DFT results

At the r²SCAN level, tetragonal La2PdPt3Al4 in P-4m2 shows a Pt 5d electron count per atom (filled states) of 9.0, a centre of gravity of the occupied Pt 5d states with respect to the Fermi energy of -3.78 eV, an Al 3p electron count per atom (filled states) of 2.1 and a centre of gravity of the occupied Al 3p states with respect to the Fermi energy of -3.09 eV.

According to r²SCAN, monoclinic MgZrS3 in P2_1/m has a Zr 4d electron count per atom (filled states) of 2.6, a S 3p electron count per atom (filled states) of 4.9 and a VBM-referenced center of mass of the occupied S 3p partial DOS of -2.12 eV.

At the r²SCAN level, Sc4TiIn3 in I4/mmm shows an In 5p electron count per atom (filled states) of 2.6 and a centre of gravity of the occupied In 5p states with respect to the Fermi energy of -2.30 eV.

At the r²SCAN level, Ba2PdAg in P4/mmm shows a Ba 5p electron count per atom (filled states) of 6.0, a centre of gravity of the occupied Ba 5p states with respect to the Fermi energy of -14.21 eV, a Pd 4d electron count per atom (filled states) of 9.7, a centre of gravity of the occupied Pd 4d states with respect to the Fermi energy of -2.62 eV, an Ag 4d electron count per atom (filled states) of 9.9 and a centre of gravity of the occupied Ag 4d states with respect to the Fermi energy of -4.95 eV.

According to r²SCAN, hexagonal YFe3 in P6_3/mmc has an Y 4d electron count per atom (filled states) of 2.4, a centre of gravity of the occupied Y 4d states with respect to the Fermi energy of -1.87 eV, a Fe 3d electron count per atom (filled states) of 6.8 and a centre of gravity of the occupied Fe 3d states with respect to the Fermi energy of -2.26 eV.

According to r²SCAN+rVV10, rhombohedral TlBiTe2 (thallium bismuth ditelluride) in R-3m has a Tl 6s electron count per atom (filled states) of 1.9, a VBM-referenced center of mass of the occupied Tl 6s partial DOS of -5.07 eV, a Tl 6p electron count per atom (filled states) of 1.2, a Bi 6s electron count per atom (filled states) of 2.0, a VBM-referenced center of mass of the occupied Bi 6s partial DOS of -10.89 eV and a Bi 6p electron count per atom (filled states) of 2.6.

At the r²SCAN+rVV10 level, CsRbPbSe2 in C2/m shows a Pb 6p electron count per atom (filled states) of 2.0, a Se 4p electron count per atom (filled states) of 4.9 and a VBM-referenced center of mass of the occupied Se 4p partial DOS of -1.19 eV.

At the r²SCAN level, tetragonal La2TiPd9 in P4/mmm shows a Pd 4d electron count per atom (filled states) of 9.3 and a centre of gravity of the occupied Pd 4d states with respect to the Fermi energy of -2.95 eV.

According to r²SCAN+rVV10, Li2CeThTe4 in P2/m has a Te 5s electron count per atom (filled states) of 1.7, a centre of gravity of the occupied Te 5s states with respect to the Fermi energy of -11.83 eV, a Te 5p electron count per atom (filled states) of 4.6 and a centre of gravity of the occupied Te 5p states with respect to the Fermi energy of -3.47 eV.

At the r²SCAN level, Y3ScAs4 in Cmmm shows an Y 4d electron count per atom (filled states) of 1.9, a Sc 3d electron count per atom (filled states) of 1.7, a centre of gravity of the occupied Sc 3d states with respect to the Fermi energy of -2.23 eV, an As 4s electron count per atom (filled states) of 1.5, a centre of gravity of the occupied As 4s states with respect to the Fermi energy of -10.43 eV and an As 4p electron count per atom (filled states) of 4.0.

At the r²SCAN+rVV10 level, CdI2-type titanium(IV) telluride shows a Ti 3d electron count per atom (filled states) of 2.8, a centre of gravity of the occupied Ti 3d states with respect to the Fermi energy of -2.39 eV, a Te 5s electron count per atom (filled states) of 1.8, a centre of gravity of the occupied Te 5s states with respect to the Fermi energy of -11.24 eV, a Te 5p electron count per atom (filled states) of 4.4 and a centre of gravity of the occupied Te 5p states with respect to the Fermi energy of -2.85 eV.

At the r²SCAN+rVV10 level, rhombohedral Bi8Se3 in R-3m shows a Bi 6s electron count per atom (filled states) of 1.9, a centre of gravity of the occupied Bi 6s states with respect to the Fermi energy of -10.88 eV, a Bi 6p electron count per atom (filled states) of 2.9, a centre of gravity of the occupied Bi 6p states with respect to the Fermi energy of -2.88 eV, a Se 4p electron count per atom (filled states) of 4.5 and a centre of gravity of the occupied Se 4p states with respect to the Fermi energy of -3.44 eV.

According to r²SCAN+rVV10, tetragonal BaCuBiSb in P4/nmm has a Ba 5p electron count per atom (filled states) of 6.0, a centre of gravity of the occupied Ba 5p states with respect to the Fermi energy of -13.42 eV, a Cu 3d electron count per atom (filled states) of 9.8, a centre of gravity of the occupied Cu 3d states with respect to the Fermi energy of -3.01 eV, a Bi 6s electron count per atom (filled states) of 1.8 and a centre of gravity of the occupied Bi 6s states with respect to the Fermi energy of -10.36 eV.

At the r²SCAN+U level, Mg2FeO2(BO3) ludwigite shows a Fe 3d electron count per atom (filled states) of 5.6, a VBM-referenced center of mass of the occupied Fe 3d partial DOS of -5.99 eV, a B 2p electron count per atom (filled states) of 1.0, a VBM-referenced center of mass of the occupied B 2p partial DOS of -5.34 eV, an O 2p electron count per atom (filled states) of 5.2 and a VBM-referenced center of mass of the occupied O 2p partial DOS of -3.30 eV.

At the r²SCAN+rVV10 level, tetragonal Rb4SiS4 in P4_2/nmc shows a Rb 4p electron count per atom (filled states) of 6.0, a VBM-referenced center of mass of the occupied Rb 4p partial DOS of -10.34 eV, a Si 3p electron count per atom (filled states) of 2.3, a S 3p electron count per atom (filled states) of 5.1 and a VBM-referenced center of mass of the occupied S 3p partial DOS of -1.28 eV.

At the r²SCAN+rVV10 level, rhombohedral LuTa6Cl18 in R-3 shows a Lu 5d electron count per atom (filled states) of 1.7, a Lu 4f electron count per atom (filled states) of 14, a VBM-referenced center of mass of the occupied Lu 4f partial DOS of -5.39 eV, a Ta 5d electron count per atom (filled states) of 3.5, a VBM-referenced center of mass of the occupied Ta 5d partial DOS of -3.44 eV and a Cl 3p electron count per atom (filled states) of 5.3.

At the r²SCAN level, ScSnNbO6 in P42nm shows a Nb 4d electron count per atom (filled states) of 2.4, a VBM-referenced center of mass of the occupied Nb 4d partial DOS of -3.89 eV, an O 2p electron count per atom (filled states) of 5.0 and a VBM-referenced center of mass of the occupied O 2p partial DOS of -2.45 eV.

At the r²SCAN+U level, rhombohedral Rb2Nb6VCl18 in R-3 shows a Rb 4p electron count per atom (filled states) of 6.0, a VBM-referenced center of mass of the occupied Rb 4p partial DOS of -11.17 eV, a Nb 4d electron count per atom (filled states) of 3.8, a VBM-referenced center of mass of the occupied Nb 4d partial DOS of -3.08 eV, a V 3d electron count per atom (filled states) of 3.5 and a VBM-referenced center of mass of the occupied V 3d partial DOS of -0.95 eV.

According to r²SCAN, cubic K2PdH6 in Fm-3m has a K 3p electron count per atom (filled states) of 6.0, a VBM-referenced center of mass of the occupied K 3p partial DOS of -11.65 eV, a Pd 4d electron count per atom (filled states) of 9.0, a VBM-referenced center of mass of the occupied Pd 4d partial DOS of -2.07 eV, a H 1s electron count per atom (filled states) of 1.3 and a VBM-referenced center of mass of the occupied H 1s partial DOS of -1.19 eV.

According to r²SCAN+U, Sr2CrSbO6 in I4/m has a Cr 3d electron count per atom (filled states) of 4.1, a VBM-referenced center of mass of the occupied Cr 3d partial DOS of -2.26 eV, a Sb 5s electron count per atom (filled states) of 0.6, a VBM-referenced center of mass of the occupied Sb 5s partial DOS of -8.64 eV, a Sb 5p electron count per atom (filled states) of 1.0 and a VBM-referenced center of mass of the occupied Sb 5p partial DOS of -5.45 eV.

According to r²SCAN+rVV10, monoclinic KLaSnSe4 in P2_1 has a K 3p electron count per atom (filled states) of 6.0, a VBM-referenced center of mass of the occupied K 3p partial DOS of -13.30 eV, a La 5d electron count per atom (filled states) of 1.7, a La 4f electron count per atom (filled states) of 0.2, a VBM-referenced center of mass of the occupied La 4f partial DOS of -1.07 eV and a Sn 5s electron count per atom (filled states) of 1.2.

At the r²SCAN level, Ca2AgAu3Sn4 in P-4m2 shows a Sn 5p electron count per atom (filled states) of 3.2 and a centre of gravity of the occupied Sn 5p states with respect to the Fermi energy of -3.02 eV.

According to r²SCAN+U, Fe(H2PO4)3 in R-3c has an O 2p electron count per atom (filled states) of 5.0 and a VBM-referenced center of mass of the occupied O 2p partial DOS of -2.85 eV.

At the r²SCAN+rVV10 level, CsScIn2Br6 in P21/c shows a Cs 5p electron count per atom (filled states) of 6.0, a VBM-referenced center of mass of the occupied Cs 5p partial DOS of -8.20 eV, a Sc 3d electron count per atom (filled states) of 1.5, an In 5s electron count per atom (filled states) of 1.9, a VBM-referenced center of mass of the occupied In 5s partial DOS of -2.67 eV and an In 5p electron count per atom (filled states) of 0.9.

According to r²SCAN+rVV10, Sr2PdGe in R3m has a Pd 4d electron count per atom (filled states) of 9.5, a centre of gravity of the occupied Pd 4d states with respect to the Fermi energy of -3.23 eV, a Ge 4s electron count per atom (filled states) of 1.6, a centre of gravity of the occupied Ge 4s states with respect to the Fermi energy of -8.38 eV, a Ge 4p electron count per atom (filled states) of 3.7 and a centre of gravity of the occupied Ge 4p states with respect to the Fermi energy of -2.17 eV.

According to r²SCAN, orthorhombic Nb6VAu in Cmmm has a Nb 4d electron count per atom (filled states) of 4.3, a centre of gravity of the occupied Nb 4d states with respect to the Fermi energy of -1.83 eV, a V 3d electron count per atom (filled states) of 3.9, a centre of gravity of the occupied V 3d states with respect to the Fermi energy of -1.22 eV, an Au 5d electron count per atom (filled states) of 9.4 and a centre of gravity of the occupied Au 5d states with respect to the Fermi energy of -5.62 eV.

According to r²SCAN+U, MnHfO4 in P2/c has a Mn 3d electron count per atom (filled states) of 4.8, a VBM-referenced center of mass of the occupied Mn 3d partial DOS of -3.91 eV, a Hf 5d electron count per atom (filled states) of 1.6, a VBM-referenced center of mass of the occupied Hf 5d partial DOS of -3.61 eV, an O 2p electron count per atom (filled states) of 4.9 and a VBM-referenced center of mass of the occupied O 2p partial DOS of -2.82 eV.

According to r²SCAN, tetragonal VPd2Au2 in I4/mmm has a V 3d electron count per atom (filled states) of 3.7, a centre of gravity of the occupied V 3d states with respect to the Fermi energy of -1.75 eV, a Pd 4d electron count per atom (filled states) of 9.3, a centre of gravity of the occupied Pd 4d states with respect to the Fermi energy of -3.11 eV, an Au 5d electron count per atom (filled states) of 9.7 and a centre of gravity of the occupied Au 5d states with respect to the Fermi energy of -4.25 eV.

According to r²SCAN, tetragonal La2MgIr4Ge3 in P-4m2 has a Ge 4s electron count per atom (filled states) of 1.4, a centre of gravity of the occupied Ge 4s states with respect to the Fermi energy of -9.50 eV, a Ge 4p electron count per atom (filled states) of 2.9 and a centre of gravity of the occupied Ge 4p states with respect to the Fermi energy of -3.97 eV.

According to r²SCAN+rVV10, monoclinic C5H12ClN in P2_1/c has a C 2p electron count per atom (filled states) of 3.1, a VBM-referenced center of mass of the occupied C 2p partial DOS of -4.66 eV, a H 1s electron count per atom (filled states) of 0.7, a VBM-referenced center of mass of the occupied H 1s partial DOS of -5.16 eV, a N 2p electron count per atom (filled states) of 3.1 and a VBM-referenced center of mass of the occupied N 2p partial DOS of -5.87 eV.

According to r²SCAN, tetragonal CaNiGeSi2 in I4mm has a Si 3p electron count per atom (filled states) of 2.9 and a centre of gravity of the occupied Si 3p states with respect to the Fermi energy of -4.12 eV.

According to r²SCAN+rVV10, monoclinic Tl2Np2ZrSe6 in C2/m has a Zr 4d electron count per atom (filled states) of 2.6, a Se 4p electron count per atom (filled states) of 4.5 and a VBM-referenced center of mass of the occupied Se 4p partial DOS of -3.11 eV.